β-tridymite SiO2 in P63/mmc, +1.5% shear strain between [11-20] and [0001]
functional: HSE06
remark: doubtful
mh* (harmonic average over directions): 1.410 m₀

Li2O in Pnma, -0.75% uniaxial strain along [001]
functional: PET-MAD-S 1.6+D3(BJ) (machine-learned potential)
E_strained − E_unstrained: 0.199 meV/atom
axial stress under uniaxial loading (tensile positive): -1.196 GPa

NpRh2Ge2 in I4/mmm, +4.5% uniaxial strain along [001], other dimensions held
functional: HSE06
calculated electronic band gap: 0.00 eV

Ni7PtAl4 in Pm
functional: PBEsol
volume: 11.6 Å3/atom

Zr8C4O in P-4m2
functional: PBEsol
DOS within ~0.4 eV of EF: 0.542 states/eV per atom

MgGeAs2 in I-42d, +2.4% biaxial strain in the (100) plane, other dimensions held
functional: HSE06
me*: 0.09 m₀

BaGa2O4 in Pnma
functional: HSE06
calculated lowest direct band-gap energy E_dir: 3.823 eV

Ta3Ni4 in I4/mmm
functional: EAM (force field)
remark: doubtful: it relaxed to a cell whose proportions differ from the given one's by over 8%
elastic stiffness coefficient c11: 122.4 GPa
elastic stiffness coefficient c12: 144.5 GPa
elastic stiffness coefficient c13: 117.2 GPa
elastic stiffness coefficient c33: 168.8 GPa
elastic stiffness coefficient c44: 64.64 GPa